HSE06 gives a (001)-cut slab of Ag₅Sc₆Sn (approximately 7 Å thick, {110} in cubic notation) a density of states within about 0.2 eV of the Fermi level of 0.686 states/eV per atom.

HSE06 gives Co₃Fe₃Ni₂Pt₂(1 1 0) surface in #99 (3.9 Å thick) a density of states within about 0.2 eV of the Fermi level of 0.256 states/eV per atom, a spin polarisation near the Fermi level of -11.03 % and a largest spin moment on one atom of 3.349 μB.

vdW-DF gives B₂IrPt₂ in #12 a density of states within about 0.2 eV of the Fermi level of 0.312 states/eV per atom.

HSE06 gives a (110)-cut slab of InLaMgSr (thickness ~14 Å, Hg replacing the outermost In atoms) a density of states within about 0.2 eV of the Fermi level of 0.753 states/eV per atom.

r2SCAN+rVV10+SOC gives Au₄CaSc(1 0 1) surface in #123 (13.3 Å thick) a density of states within about 0.2 eV of the Fermi level of 0.486 states/eV per atom.

LDA predicts that HfS₂Se₂Ti in #12 has a density of states within about 0.2 eV of the Fermi level of 0.133 states/eV per atom.

HISS+SOC gives AuBaNiSn₂(1 0 0) surface in #129 (9.4 Å thick) (remark: doubtful) a density of states within about 0.2 eV of the Fermi level of 0.546 states/eV per atom.

r2SCAN+SOC predicts that La₃P₂Pt₃(0 1 0) surface in #63 (11.0 Å thick) has a density of states within about 0.2 eV of the Fermi level of 0.473 states/eV per atom.

TASK gives CuInNi₂(1 0 0) surface in #119 (9.3 Å thick) a density of states within about 0.2 eV of the Fermi level of 0.645 states/eV per atom.

LDA gives the (010) surface of NiAgIn2 in Imm2 (10.8 Å film) a density of states within about 0.2 eV of the Fermi level of 0.455 states/eV per atom.

PBEsol gives Nb₂Si₁₀TaW₂(0 1 0) surface in #69 (8.0 Å thick) a density of states within about 0.2 eV of the Fermi level of 0.554 states/eV per atom.

PBEsol gives Ba₂CaSr in #160 a density of states within about 0.2 eV of the Fermi level of 1.358 states/eV per atom and a mean Fermi velocity of 2.345 10⁵ m/s.